DFT results

## hcp Au(0001), 12.2 Å thick
LDA results
density of states within about 0.2 eV of the Fermi level: 0.270 states/eV per atom

## BaCr2As2(1 0 1) [I4/mmm, #139], 7.6 Å thick
PBEsol results
remark: not the ground state; doubtful
density of states within about 0.2 eV of the Fermi level: 0.722 states/eV per atom
spin polarisation near the Fermi level: 14.65 %
largest spin moment on one atom: 2.167 μB

## HfTaSe4 [C2/m, #12], two-dimensional structure, 2 monolayers
LDA results
remark: doubtful
density of states within about 0.2 eV of the Fermi level: 0.396 states/eV per atom

## fluorite-type AuIn2(1 1 0), 9.2 Å thick
r2SCAN results
remark: doubtful
density of states within about 0.2 eV of the Fermi level: 0.381 states/eV per atom

## Nb2GeS(0 1 0) [Imm2, #44], 5.2 Å thick
optB86b-vdW results
density of states within about 0.2 eV of the Fermi level: 0.787 states/eV per atom

## ordered Hf0.5Ti0.5N(11-20) [P-6m2, #187], 7.5 Å thick
LDA results
density of states within about 0.2 eV of the Fermi level: 0.610 states/eV per atom

## Pt2NiTe3, thin (100)-oriented layer, approximately 8 Å thick, indexed in the unit cell of the ordered structure
PBE results
density of states within about 0.2 eV of the Fermi level: 0.524 states/eV per atom

## CsCl-type FeAl(1 1 0), 10.1 Å thick
PW91 results
density of states within about 0.2 eV of the Fermi level: 0.981 states/eV per atom
spin polarisation near the Fermi level: -53.85 %
largest spin moment on one atom: 1.835 μB

## In2Sn, thin (001)-oriented layer, ~7 Å thick ({110} of the parent tetragonal lattice), outermost In replaced by Cd
PBEsol results
density of states within about 0.2 eV of the Fermi level: 0.532 states/eV per atom

## ordered Hf0.8Zr0.2N(0 1 0) [Immm, #71], 6.8 Å thick
optB88-vdW results
remark: doubtful
density of states within about 0.2 eV of the Fermi level: 0.384 states/eV per atom

## WGeSi [I4mm, #107]
LDA results
density of states within about 0.2 eV of the Fermi level: 0.189 states/eV per atom
mean Fermi velocity: 4.700 10⁵ m/s

## TiAl, thin (110)-oriented layer, ~10 Å slab cut parallel to {100} of the cubic parent structure, with Si occupying the outermost Al sites
PBE results
density of states within about 0.2 eV of the Fermi level: 0.836 states/eV per atom
spin polarisation near the Fermi level: 0.18 %
largest spin moment on one atom: 0.058 μB

## HfWO4(1 0 1) [P4/mmm, #123], 5.7 Å thick
PBEsol results
density of states within about 0.2 eV of the Fermi level: 0.682 states/eV per atom

## LaYSi(1 0 0) [I4/mmm, #139], 4.4 Å thick
PBEsol results
density of states within about 0.2 eV of the Fermi level: 1.409 states/eV per atom

## CsFe2As2 [I4/mmm]
PW91 results
density of states within about 0.2 eV of the Fermi level: 0.774 states/eV per atom
spin polarisation near the Fermi level: -66.52 %
largest spin moment on one atom: 1.011 μB

## TaMo2(0 0 1) [Cmcm, #63], 6.7 Å thick
WC results
remark: doubtful
density of states within about 0.2 eV of the Fermi level: 1.104 states/eV per atom

## Sc2In(10-10) [P6_3/mmc, #194], 8.6 Å thick
PBEsol results
density of states within about 0.2 eV of the Fermi level: 0.992 states/eV per atom

## ZrTa2C3(10-10) [P-3m1, #164], 8.4 Å thick
WC results
density of states within about 0.2 eV of the Fermi level: 0.330 states/eV per atom

## MoFeP [Pnma], (100) surface, 11.8 Å film
PBE results
remark: doubtful
density of states within about 0.2 eV of the Fermi level: 1.000 states/eV per atom

## Ca2Pd2Ge [Fdd2]
PBE results
density of states within about 0.2 eV of the Fermi level: 0.322 states/eV per atom

## TiMoPt2Ni2 [Cm, #8]
PBEsol results
density of states within about 0.2 eV of the Fermi level: 0.679 states/eV per atom

## TiSnS4 [C2/m], sheet, 1 layer
LDA results
density of states within about 0.2 eV of the Fermi level: 0.161 states/eV per atom

## Zr2CN [P4/mmm], (110) surface, 11.5 Å film
PBEsol results
density of states within about 0.2 eV of the Fermi level: 0.243 states/eV per atom

## TiTaGe2(0 1 0) [Amm2, #38], 7.5 Å thick
LDA results
density of states within about 0.2 eV of the Fermi level: 0.807 states/eV per atom

## omega-phase Ti(10-10), 14.5 Å thick
PBEsol results
density of states within about 0.2 eV of the Fermi level: 1.223 states/eV per atom

## dhcp La(0001) [P6_3/mmc, #194], 15.2 Å thick
PBE results
density of states within about 0.2 eV of the Fermi level: 1.700 states/eV per atom

## face-centered cubic Pt(0 0 1), 9.9 Å thick
PBEsol results
density of states within about 0.2 eV of the Fermi level: 1.868 states/eV per atom

## PtNiSi2(0 1 0) [Pmn2_1, #31], 10.8 Å thick
PBEsol results
density of states within about 0.2 eV of the Fermi level: 0.334 states/eV per atom

## CrB-type TaB(0 0 1), 6.3 Å thick
WC results
density of states within about 0.2 eV of the Fermi level: 0.364 states/eV per atom

## AlTaCSi(11-20) [R3m, #160], 7.6 Å thick
r2SCAN results
density of states within about 0.2 eV of the Fermi level: 0.183 states/eV per atom

## TiHfCN [P4/mmm, #123]
PBEsol results
density of states within about 0.2 eV of the Fermi level: 0.301 states/eV per atom
mean Fermi velocity: 6.585 10⁵ m/s
shear modulus (Hill average): 202.9 GPa
Young's modulus (Hill average): 486.8 GPa
elastic constant C11: 511.1 GPa
elastic constant C12: 158.7 GPa

## MnP-type NiGe(0 0 1), 11.5 Å thick
PBEsol results
density of states within about 0.2 eV of the Fermi level: 0.469 states/eV per atom